Q: What does r2SCAN+rVV10 give for a surface Ta atom (bonded to H and 10 Ta; level with the adsorbate-free surface's top heavy atom; one of 4 alike) beside reacted B2H6 (split into 2 × BH2 (on Ta) and 2 × H (on Ta)) on clean Ta(110) surface (coverage 0.81 × 10¹⁴ cm⁻²) (remark: other products may be lower)?
A: The internuclear distance of the tantalum-hydrogen bond is 2.02 Å, the shortest Ta–Ta bond is 2.78 Å and the longest Ta–Ta bond length is 3.28 Å.